Compound; Space group; Theory; Volume [Å³/atom]
monoclinic ordered Ga0.75Al0.25Sb; Cm; r²SCAN; 29.3